Computed values

When hexagonal Co3Si5 (P-6m2) is calculated with r2SCAN meta-GGA, the mean atomic volume is 12.8 Å³ per atom. When the (1 1 1) surface plane of orthorhombic Co2Rh (Pnma) is calculated with DFT (PBEsol), the work function Φ is 4.82 eV. We ran r2SCAN meta-GGA on ZrTiMn2 (Fm-3m) and found that its mass density is 6.15 g/cm3, its energy above the lowest-energy combination of other phases is 109 meV/atom, its cohesive energy (E_coh) is 4.23 eV atom⁻¹ and its electronic density of states at the Fermi level N(EF) is 1.64 per eV per atom. When triclinic Li4NbO5 (P-1) is calculated with r2SCAN meta-GGA, the B0 is 82 GPa. We ran r2SCAN meta-GGA on monoclinic SrSn2Se5 (P21/m) and found that its mean atomic volume is 28.7 Å³ per atom. When tetragonal ScIrSbTe5 (P4/nmm) is calculated with r2SCAN+rVV10, the mass density is 7.50 g/cm3, the energy above the lowest-energy combination of other phases is 314 meV/atom, the cohesive energy (E_coh) is 3.71 eV atom⁻¹ and the electronic density of states at the Fermi level N(EF) is 0.43 per eV per atom. We ran optB86b-vdW on cubic AuSe2 (Pa-3) (no spin) and found that its mass density is 8.63 g/cm3 and its electronic density of states at the Fermi level N(EF) is 0.514 per eV per atom. When tetragonal TaV2In (P42/mmc) is calculated with r2SCAN meta-GGA, the mean atomic volume is 17.2 Å³ per atom.